First-principles data

crystal & case & theory & remark & log10 hopping rate [s⁻¹], easiest (lowest-E$_{a}$) H hop among metals, charge +1, 100 °C & log10 hopping rate [s⁻¹], easiest (lowest-E$_{a}$) H hop among metals, charge +1, 250 °C & log10 hopping rate [s⁻¹], easiest (lowest-E$_{a}$) H hop among metals, charge +1, 400 °C \\
\hline
an O vacancy holding one H in amorphous InGaZnO4 (cooled at 3 K/ps) & mean over sites & HISS + transition-state theory with r²SCAN prefactors & a learned potential made the glass; not checked against measurements; in r2SCAN it would probably ionise first at some sites & -11.3 & -4.1 & -0.2 \\